Calculated properties

r2SCAN+U predicts that Au2 Ga1 Ni1 O6 (space group C2/c) has a largest local spin moment inside an integration sphere of 1.00 Bohr magnetons.

r2SCAN+U predicts that F6 Fe4 O1 (space group P1̄) has a largest local spin moment inside an integration sphere of 3.49 Bohr magnetons.

r2SCAN meta-GGA predicts that Ag2 Cr3 S8 Ta1 (space group P1) has a largest local spin moment inside an integration sphere of 2.70 Bohr magnetons.

r2SCAN+U+rVV10 gives manganese bromide (MnBr₂) (space group P3̄m1) a largest local spin moment inside an integration sphere of 4.57 Bohr magnetons. As measured, it has an ordered moment of 5 μB (CdI2 type, for Mn).

r2SCAN meta-GGA gives Cr1 Hf1 Na1 S4 (space group P2/m) a largest local spin moment inside an integration sphere of 2.77 Bohr magnetons.

r2SCAN meta-GGA gives O3 Rb3 Ru1 (space group Cmcm) a largest local spin moment inside an integration sphere of 0.49 Bohr magnetons.

r2SCAN+rVV10 predicts that Eu1 Ge1 Hg1 Se4 (space group Ama2) has a largest local spin moment inside an integration sphere of 6.83 Bohr magnetons and an energy difference E_non-AM − EAM between the most stable non-altermagnetic and altermagnetic orders of -0.4 meV per magnetic atom.

r2SCAN meta-GGA gives Fe5IrAl6 (space group Cmmm) a largest local spin moment inside an integration sphere of 2.29 Bohr magnetons.

r2SCAN meta-GGA predicts that F4 Li1 Pd1 (space group P2₁/c) has a largest local spin moment inside an integration sphere of 0.56 Bohr magnetons and an energy difference E_non-AM − EAM between the most stable non-altermagnetic and altermagnetic orders of -0.4 meV per magnetic atom.

r2SCAN+U predicts that Ca2Mo3O8 (space group P63mc) has a largest local spin moment inside an integration sphere of 1.12 Bohr magnetons and an energy difference E_non-AM − EAM between the most stable non-altermagnetic and altermagnetic orders of -1.9 meV per magnetic atom.

r2SCAN+rVV10 predicts that Cl6 Li1 Pu1 (space group P3̄1m) has a largest local spin moment inside an integration sphere of 3.27 Bohr magnetons.

r2SCAN meta-GGA gives Al5 Sc4 Ti1 (space group P4/mmm) a largest local spin moment inside an integration sphere of 0.75 Bohr magnetons.